DFT results

Nb2W3MoC6 (space group Pmm2), P substituting for C (site 4 of 6), 16.7% P by MS1 => density of states within about 0.4 eV of the Fermi level 0.345 states/eV per atom